Calculated properties

compound, case, functional, remark, result
bilayer of GaSe-type GaInSe2 (Se-In-Ga-Se from the bottom) on SnSe2 in AbC CaaC stacking, "sites labeled bottom to top, uppercase for anions and lowercase for cations, strained to the same lattice parameter", optB86b-vdW, not checked against measurements; sensitive to the choice of valence shells, energy relative to AbC AbbA stacking 88.58 meV per unit cell; spacing of the atomic planes bounding the van der Waals gap 3.754 Å
bilayer of GaSe-type Ga2SSe (Se-Ga-Ga-S from the bottom) on HfS2 midway between AbC AbbA and AbC BccB stacking, "sites labeled bottom to top, uppercase for anions and lowercase for cations, strained to the same lattice parameter", r²SCAN+rVV10, not checked against measurements, energy relative to AbC AbbA stacking 16.58 meV per unit cell; spacing of the atomic planes bounding the van der Waals gap 3.294 Å; dipole potential step (upper vacuum relative to lower vacuum) -167.9 mV